Formula  Symmetry  Functional  Density of states at the Fermi level [per eV per atom]
MgCu₂Zn₄  I4/mmm  DFT-r2SCAN  0.30
Y₃MgC  Pm3̄m  DFT-r2SCAN  0.41
ordered Mg₀.₅Zn₂.₅Ga₄  I4̄  DFT-r2SCAN  0.15
CuAmSe₂  P3m1  DFT-r2SCAN  0.72
TiPdAs  Pnma  DFT-r2SCAN  0.31
RuTa3Se8  Imm2  r2SCAN+rVV10  0.30
Mg₄Pd  I4₁/a  DFT-r2SCAN  0.31
Sc₅Ni₂Ir  I4/mcm  DFT-r2SCAN  0.93
Fe₂Zn₃  I4/mmm  DFT-r2SCAN  0.39
V₂CoNi₉  P4/mmm  DFT-r2SCAN  0.41
CrMnIr₆  P4/mmm  DFT-r2SCAN  0.75
Ti₄GeC₂S  P6̄m2  DFT-r2SCAN  0.41
ZrVIr  Amm2  DFT-r2SCAN  0.59
HfCoRhZn  F-43m  DFT-r2SCAN  0.28
MgZr₂Se₄  P2/m  DFT-r2SCAN  0.41
ordered BaIn₀.₂₅Ga₀.₇₅  Pmm2  DFT-r2SCAN  0.82
La3Ga2Si  Pnma  DFT-r2SCAN  0.58
MoGaB  Cmcm  DFT-r2SCAN  0.23
ScNi₉Sn₂  P4/mmm  DFT-r2SCAN  0.61
EuCrO4  I41/amd  DFT-r2SCAN  0.58
MgCu2Au8  C2/m  DFT-r2SCAN  0.28
ScCo2NiC  P4/mmm  DFT-r2SCAN  0.33
Ba₂BiIrO₆  Fm3̄m  DFT-r2SCAN  0.41
BaYbAsBr  R3m  r2SCAN+rVV10  0.71
Ni₂FeGa  Fm3̄m  DFT-r2SCAN  0.92
Sc3Ti3In2  Pm  DFT-r2SCAN  0.48
RhZnIn  P-62m  DFT-r2SCAN  0.41
Ba₃Pd₃Al  Cmcm  DFT-r2SCAN  0.61
NbPt₈Zn₂  C2/m  DFT-r2SCAN  0.73
Mn2Ni9In  P4/mmm  DFT-r2SCAN  0.54
ScRh₃Al₂  P4/mmm  DFT-r2SCAN  0.27
RhPd₅Zn₆  Cmmm  DFT-r2SCAN  0.27